Computed values

When AsPS₈Sc₂ (space group P1) is calculated with r2SCAN+D3(BJ)-ATM, the direction-averaged hole mass mh (harmonic mean) is 1.479 m_e and the enthalpy of mixing ΔH_mix from the P1̄ end members ScPS₄ and ScAsS₄ is 2.303 meV/atom. When HgPbS₂ (space group P4̄m2) (pressure: 0.5 GPa) is calculated with PET-OMAD-S (machine-learned potential) (remark: without LO-TO splitting), the highest-frequency Γ mode without LO–TO splitting is 250 cm^-1. When KNaSe (space group F4̄3m) is calculated with r²SCAN, the formation energy is -1.2 eV atom⁻¹. When K₂SSb₂SeTe₂ (space group P1) is calculated with AM05, the CBM effective mass is 0.42 m_e. When GaNbO₄ (space group C2/m) is calculated with optPBE-vdW, the calculated lowest direct band-gap energy E_dir is 3.794 eV. When Ga3AlBP5 (space group Imm2) is calculated with PBEsol, the vL (polycrystal) is 6.904 km/s, the aggregate shear-wave velocity VS is 4.004 km/s and the Debye temperature derived from elastic moduli is 502.0 K. When BiGeIn (space group Cm) is calculated with SevenNet-0 (machine-learned potential) (remark: doubtful: it relaxed to a cell whose proportions differ from the given one's by over 8%), the lowest ω_opt(Γ) (< 0 if imaginary) is 45.31 cm^-1. We ran HSE06 on CaHfNa₂Te₄ (space group P2/m) (pressure: 8 GPa) and found that its mean atomic volume is 26 Å^3/atom. We ran Stillinger-Weber (force field) on CdSeTeZn (space group P3m1) (-3% (0001) biaxial strain) (remark: without LO-TO splitting) and found that its highest-frequency Γ mode without LO–TO splitting is 318 cm^-1. When CoMnSiZr (space group F4̄3m) is calculated with HISS, the mean atomic volume is 13 Å^3/atom. When AgC₄InN₄ (space group P4̄3m) (pressure: 3 GPa) is calculated with LDA, the mean atomic volume is 23 Å^3/atom. When InB2As3 (space group Imm2) is calculated with r²SCAN, the calculated lowest direct band-gap energy E_dir is 0.495 eV. When Co₂IrNb (space group P4/mmm) is calculated with PBEsol, the DOS near EF (about ±0.2 eV) is 0.806 states/eV per atom, the ⟨vF⟩ is 3.253 10⁵ m/s, the Hill-averaged shear modulus GH is 161.7 GPa, the E_VRH is 408.6 GPa, the elastic tensor component C11 is 447.9 GPa and the elastic tensor component C12 is 237.4 GPa. When Gd3CsNa2S6 (space group C2/m) is calculated with r²SCAN, the K0 is 44 GPa. When fluorite CdF₂ (-2.25% [111] uniaxial strain, lateral dimensions fixed) is calculated with r²SCAN, the mean distance to the closest neighbouring atom is 2.298 Å, the min. Cd–1NN distance is 2.298 Å and the longest center-to-vertex distance in the Cd coordination polyhedron is 2.330 Å. When La2NiZnC (space group P4/mmm) is calculated with HSEsol+SOC, the DOS near EF (about ±0.4 eV) is 0.644 states/eV per atom. We ran PBEsol on AuKMgSe₂ (space group P2/c) and found that its mean high-frequency relative permittivity is 5.301 and its long-wavelength index of refraction (isotropic average) is 2.302. When AuBaIn₂Si (space group I4mm) is calculated with r²SCAN, the mean atomic volume is 25 Å^3/atom. When MgRh₅ (space group R32) (+2.4% (0001) biaxial strain) is calculated with mBEEF, the mean atomic volume is 14 Å^3/atom. When Br₃CsIn (space group Imm2) is calculated with PBEsol, the mean atomic volume is 43 Å^3/atom. We ran PBEsol+DMFT on CCo₂FeSc (space group P4/mmm) and found that its maximum long-time d-shell magnetic moment in the paramagnetic phase is 0.502 Bohr magnetons, its largest equal-time local magnetic moment of any d shell is 1.761 Bohr magnetons and its quasiparticle mass renormalisation is 1.802. We ran r²SCAN on IrMgZn (space group Imma) and found that its electron-phonon coupling strength λ is 0.385 and its electron mean free path (EMFP) at 300 K is 7.122 nm. We ran LDA on Ge₂SeSn₂Te₃ (space group R3m) (remark: doubtful: it includes the strain energy of another functional's geometry) and found that its formation energy is -0.2 eV atom⁻¹. We ran PBEsol on HfSeH2 (space group Pmn21) (-1% uniaxial strain along [100]) and found that its DOS near EF (about ±0.2 eV) is 0.010 states/eV per atom, its strain energy is 0.804 meV/atom and its longitudinal stress in uniaxial tension (+) or compression (−) is -2.244 GPa. We ran SCAN on Al₂Co₃Si (space group P4/mmm) and found that its DOS near EF (about ±0.2 eV) is 0.325 states/eV per atom, its spin polarization P close to the Fermi level is 54.18 % and its maximum spin magnetic moment on a single atom is 0.650 Bohr magnetons. When NaH2N (space group Pmmn) is calculated with PBEsol, the mean high-frequency relative permittivity is 3.007 and the long-wavelength index of refraction (isotropic average) is 1.734. We ran LDA on Cu₄MgS₃Te₂ (space group R3m) and found that its DOS near EF (about ±0.2 eV) is 0.686 states/eV per atom. We ran LDA on Ag₂In (space group C2/c) (remark: doubtful: it includes the strain energy of another functional's geometry) and found that its formation energy is -0.1 eV atom⁻¹. When γ-AlTi (space group P4/mmm) is calculated with PET-OMAD-S (machine-learned potential), the Hill-averaged shear modulus GH is 62.61 GPa, the E_VRH is 157.2 GPa, the elastic tensor component C11 is 171.3 GPa, the elastic tensor component C12 is 59.10 GPa, the elastic tensor component C13 is 83.79 GPa and the elastic tensor component C33 is 167.8 GPa. Measurements on AlTi (L1_0, P4/mmm) find a Young's modulus of 173 GPa (298 K). Measurements on AlTi (γ, P4/mmm) find a shear modulus of 70.1 GPa. When omega-Fe is calculated with r²SCAN (remark: without LO-TO splitting), the highest-frequency Γ mode without LO–TO splitting is 278 cm^-1. When SrCuAsF (space group P4/nmm) (+2.25% shear strain between [100] and [001]) is calculated with r²SCAN, the DOS near EF (about ±0.2 eV) is 0.357 states/eV per atom, the strain energy is 1.211 meV/atom and the tangential stress is 0.949 GPa. We ran DD-PBE0 on NaGaIn2Cl6 (space group R-3) and found that its calculated energy gap is 4.1 eV.